DFT results

Sc4MgZrSi4 (P4/m); DFT-r2SCAN; formation energy -0.73 eV/atom
Ca12Pt7 (Im-3); DFT-r2SCAN; formation energy -0.70 eV/atom
Li7AsF4 (I4/mmm); DFT-r2SCAN; formation energy -2.29 eV/atom
FeSi-type ruthenium monosilicide; r²SCAN+rVV10; formation energy -0.67 eV/atom [observed: RuSi (phase not stated): formation enthalpy = -84.5 kJ/mol (298 K)]
TaOs3 (P63/mmc); DFT-PBE; formation energy -0.11 eV/atom
cubic inverse perovskite Sr3SiO, without spin polarization; DFT-r2SCAN; formation energy -1.47 eV/atom
CsMo2Cl7 (P21/m); DFT-r2SCAN; formation energy -1.47 eV/atom
ordered Cs0.4Li0.6I (Immm); r²SCAN+rVV10; formation energy -1.47 eV/atom
CaHfN2 (R-3m); DFT-r2SCAN; formation energy -1.82 eV/atom
C6H16P2O4 (P-1); r²SCAN+rVV10; formation energy -0.38 eV/atom
LaAgBi2 (P4/nmm); r²SCAN+rVV10; formation energy -0.70 eV/atom
CsTaAs2 (C2/c); r²SCAN+rVV10; formation energy -0.39 eV/atom
KHI2 (I4/mcm); r²SCAN+rVV10; formation energy -0.85 eV/atom
Cu2NiO3 (C2); DFT-r2SCAN; formation energy -0.85 eV/atom
LiLu3O5 (P-1); DFT-r2SCAN; formation energy -3.50 eV/atom
SrMg2Sb2 (P-3m1); DFT-PBE; formation energy -0.77 eV/atom